Within DFT-r2SCAN, anti-ThCr2Si2-type La2BiO2 is found to have a shear modulus of 32 GPa and a Young's modulus of 82 GPa.

Within r2SCAN+rVV10, Cd4GeSe6 (Cc) is found to have a shear modulus of 18 GPa and a Young's modulus of 46 GPa.